DFT results

- Sc4InGaAl2O12 in R3: DFT-PBE calculated density 4.626 g/cm^3, mean nearest-neighbor separation 1.975 angstrom, a 5.219 angstrom, c 27.86 angstrom, mean bond length at the In site for 6-fold coordination 2.225 angstrom, mean bond length at the Ga site for 6-fold coordination 2.063 angstrom
- MgCd$_{3}$O$_{4}$ in Amm2: DFT-r2SCAN mean atomic volume 15.9 Å^3/atom